rhombohedral ordered Ba₀.₅Sr₀.₅O (11-20) surface (R-3m), film 7.6 angstroms in thickness by PBE -> mean nearest-neighbour (NN) spacing 2.404 Å, z_max − z_min of the slab's atomic positions 5.880 Å, minimum interatomic distance 2.364 Å